First-principles data

[PBEsol+D3] orthorhombic In2GaAlN2P2 (Amm2, orthorhombic): alloy formation enthalpy from the Amm2 parent compounds Ga3AlN2P2 and In3AlN2P2 = -3.093 meV per atom